Simulation summary

Q: What does MACE-MPA-0 (machine-learned potential) give for the (10-10) surface plane of BaRuV2O8 (P-3m1) (d_slab = 9.5 Å)?
A: The surface energy γ is 0.9 J/m2.

Q: What does optPBE-vdW give for the (11-20) surface plane of PdNi7 (R-3m) (d_slab = 6.3 Å) (remark: doubtful: it includes the strain energy of another functional's geometry)?
A: The surface energy γ is 2.0 J/m2.